{"formula": "monoclinic HfO2", "sg": "P21/c", "case": "Br on O's site, on the O site with 3 Hf neighbours at a mean 2.08 Å, net spin 0 μB at charge +1 and 1 μB at charge 0", "xc": "DFT-r2SCAN", "remark": "such values missed their lab check", "E_rel (q = +1, from the q = 0 geometry) [eV]": 0.81, "SHR in charge state +1, from the geometry of charge state 0": 20, "energy of the effective phonon mode at charge +1, 1D configuration coordinate for the +1/0 transition [meV]": 32, "energy of the effective phonon mode at charge 0, 1D configuration coordinate for the +1/0 transition [meV]": 25}
{"formula": "beta-Si3N4", "sg": "P63/m", "case": "interstitial C, net spin 1 μB at charge -1 and 0 μB at charge -2, in a metastable form at charge -2", "xc": "DFT-r2SCAN", "remark": "such values missed their lab check", "E_rel (q = -1, from the q = -2 geometry) [eV]": 1.65, "E_rel (q = -2, from the q = -1 geometry) [eV]": 0.90}
{"formula": "diamond cubic Si", "sg": "Fd-3m", "case": "Co_i center, N↑ − N↓ equivalent to 2 μB at q = +1 and 1 μB at q = 0", "xc": "HISS", "remark": "the spin is unsure; a lower electronic state was found; one charge would lose its carrier to a band; such values missed their lab check", "E_rel (q = +1, from the q = 0 geometry) [eV]": 0.24, "SHR in charge state +1, from the geometry of charge state 0": 12, "energy of the effective phonon mode at charge +1, 1D configuration coordinate for the +1/0 transition [meV]": 19, "E_rel (q = 0, from the q = +1 geometry) [eV]": 0.09, "SHR in charge state 0, from the geometry of charge state +1": 5.6, "energy of the effective phonon mode at charge 0, 1D configuration coordinate for the +1/0 transition [meV]": 16}